Simulation summary

magnesium oxide (MgO), scandium–hydrogen complex (Sc_Mg–Hᵢ), net charge 0 e
functional: DFT-r2SCAN
remark: such values missed their lab check, which had only other elements; the frozen core may make Mg's shifts 10 to 20% too large
initial-state Mg 2p BE shift vs. the perfect crystal (avg. of 3 atoms, 2.3 Å from defect center): 0.28 eV
initial-state Mg 2p BE shift vs. the perfect crystal (avg. of 4 atoms, 3.2 Å from defect center): -0.11 eV
Mg 2p EB(defective) − EB(pristine) in the initial-state picture for an atom 4.3 Å from the defect centre: -0.18 eV